Simulation summary

[r2SCAN meta-GGA] Ba3W2O9(10-11) surface [R-3c], terminated by O (out of BaO2), with BaO (out of BaO2) and O beneath: outward displacement of the outermost O atoms relative to the slab centre = -0.04 Å